{"compound": "O vacancy with added H near the interface of monoclinic HfO2(001) on amorphous SiO2", "system": "2.5 Å from interface 1, on the monoclinic HfO2 side", "method": "TASK", "remark": "one site in one model; shallow levels aren't counted; the passivant doesn't stay bonded at the defect; a nearby site is lower; a lower state of another sort isn't counted; includes a wider rearrangement of the stack; its depth differs with its charge", "equilibrium defect charge state for E_F at the monoclinic HfO2 VBM [e]": 3, "most stable charge state with the Fermi level at the conduction-band minimum of monoclinic HfO2 [e]": -1}